Computed values

ωB97M-V on a saddle from the learned potential OrbMol-v2 gives the gas-phase ligand exchange Ni(Me-amd)2 + BH3 → NiH(Me-amd) + BH2N(C(CH3)(NCH3))(CH3) (Me-amd: N,N'-dimethylacetamidinate) (remark: not checked against measurements; DFT didn't confirm this saddle) a triplet TS2 electronic energy versus separated reactants, 2-step path of -78.1 kJ/mol.

r2SCAN-D4 on a saddle from the learned potential OrbMol-v2 gives the homogeneous gas reaction in which Pt(CH3)2(CO) oxidatively adds Cl2 to afford Pt(CH3)2Cl2(CO) (remark: not checked against measurements; DFT didn't confirm this saddle) an electronic energy change from the separated reactants to the transition structure on the singlet potential energy surface of -11.0 kJ/mol.

r2SCAN-D4 on a saddle from the learned potential OrbMol-v2 predicts that the gas-phase ligand exchange Ti(N(CH3)2)2Cl2 + Zn(C2H5)2 → Ti(N(CH3)2)2(C2H5)Cl + Zn(C2H5)Cl (remark: not checked against measurements; DFT didn't confirm this saddle) has an electronic energy change from the separated reactants to the transition structure on the singlet potential energy surface of -14.0 kJ/mol.

PW6B95-D3(BJ) on a saddle from the learned potential OrbMol-v2 gives the homogeneous gas reaction in which RuCl4 oxidatively adds N2H4 to afford Ru(NH2)2Cl4 (remark: not checked against measurements; DFT didn't confirm this saddle; a ground state's spin is unsure) a ΔEel(separated reactants → TS) for step 2 of 2 on the singlet potential energy surface of 106.1 kJ/mol.